{"compound": "Sr4NiFe3O12", "space_group": "Im-3m", "method": "r2SCAN meta-GGA", "net magnetization [μB per atom]": 0.6}
{"compound": "MoNi20Zn2B6", "space_group": "Fm-3m", "system": "(111) surface", "method": "RPBE", "remark": "on (111), next to Ni", "RPBE energy barrier for H₂ dissociation from the molecularly adsorbed state [eV]": 0.22, "H₂ dissociation TS energy (RPBE) [eV]": -0.15, "RPBE dissociative adsorption energy of H₂ (adjacent fragments) [eV]": -0.52}
{"compound": "Ti15Sn4WO40", "space_group": "P-1", "method": "r2SCAN meta-GGA", "average volume per atom [A^3/atom]": 11}
{"compound": "Rh₃CaGe₂", "space_group": "Imma", "method": "r2SCAN meta-GGA", "bulk elastic modulus [GPa]": 148}
{"compound": "NiBa₄Li", "space_group": "F-43m", "method": "r2SCAN meta-GGA", "net magnetization [μB per atom]": 0.1}
{"compound": "Ga₂NaKO₄", "space_group": "P222₁", "method": "HSE06 hybrid DFT", "average volume per atom [A^3/atom]": 14}
{"compound": "Al5H6C3(PO4)5", "space_group": "P21", "method": "HSE06 hybrid DFT", "calculated energy gap [eV]": 6.5}
{"compound": "AlTaN2", "space_group": "P63/mmc", "method": "DD-RSH-CAM with spin-orbit coupling", "calculated excess of the smallest direct bandgap over the fundamental bandgap at the DD-RSH-CAM level [eV]": 0.43}
{"compound": "PdLi₂S", "space_group": "F-43m", "method": "HSE06 hybrid DFT", "calculated direct band gap [eV]": 0.17}
{"compound": "AgIn₅Hf₂B₈O₂₄", "space_group": "P-1", "system": "neutral oxygen vacancy defect, under oxygen-rich conditions", "method": "r2SCAN meta-GGA", "formation energy [eV]": 4.6}
{"compound": "Zr2N", "space_group": "P42/mnm", "system": "(211) surface", "method": "r2SCAN meta-GGA", "work function [eV]": 3.1}
{"compound": "BeAg₂SiSe₂S₂", "space_group": "Pc", "method": "r2SCAN+rVV10", "ρ_calc [g/cm3]": 4.83, "formation energy with respect to competing phases [meV atom⁻¹]": 54, "crystal binding energy relative to isolated atoms [eV per atom]": 3.88}
{"compound": "Pd₆SiAs (010) surface", "space_group": "Pmc2₁", "method": "r2SCAN meta-GGA", "surface energy per unit area [J m⁻²]": 1.3}
{"compound": "Ca₄CN₄", "space_group": "P2/m", "method": "HSE06 hybrid DFT", "average volume per atom [A^3/atom]": 16}
{"compound": "Rb₃BAs₂", "space_group": "C2/c", "method": "r2SCAN+rVV10", "formation enthalpy [eV per atom]": -0.4}
{"compound": "Bi₃CrGeVO₁₂", "space_group": "P2₁/m", "method": "r2SCAN meta-GGA", "weighted surface energy γ̄ (Wulff shape) [J m⁻²]": 0.40, "fraction of the Wulff shape covered by the predominant {hkl} family [%]": 36, "flatness of the Wulff construction": 1.18, "particle elongation (Gibbs–Wulff construction)": 1.82, "sphericity of the equilibrium crystal shape": 0.81, "formation energy E_f of 5 nm NPs [eV per atom]": -1.729}